Computed values

Compound; Symmetry; Theory; Result
Si: the Si(001) surface with 1 As, 2 B and 2 H added, structure d0fc21; -; our DFT code (PBEsol); energy difference ΔE with respect to the starting configuration -1.52 eV
Br|Ge4Si2|Br with 20×10¹² electrons per cm²; -; VASP (PBE, rigid bands); "Stark contribution to the band-gap shift 156 meV; capacitance-equivalent thickness t_CET 1.52 nm"
Al3BC3; P6_3/mmc; r²SCAN; "Wulff shape flatness 1; sphericity of the equilibrium crystal shape 0.87"
ZrMnP; Pnma; r²SCAN; ΔHf -1.10 eV atom⁻¹
BaAl2Si2 (001) surface; I4/mmm; r²SCAN; electron work function 1.58 eV
Mg; P6_3/mmc; r²SCAN; ΔHf 0.13 eV atom⁻¹
CsBa2Br5; P21/c; an estimate of Eu²⁺'s light (r2SCAN+U ΔSCF and a learned potential's force constants); "estimated Stokes shift of the Eu²⁺ emission 0.15 eV; estimated FWHM of the Eu²⁺ emission band at room temperature 146 meV"
ZrO2: monoclinic ZrO2 with 3 C and 1 H added, and 2 O removed, in charge state +1, structure 576e4f; -; our DFT code (PBEsol); energy difference ΔE with respect to the starting configuration 0.01 eV